Calculated properties

Formula, Symmetry, Theory, Result
orthorhombic neptunium diantimonide, Cmce, r2SCAN, magnetic moment per atom 1.2 μ_B/atom
FrRbK2Br2Cl2, P2/m, r2SCAN, E_form -2.1 eV atom⁻¹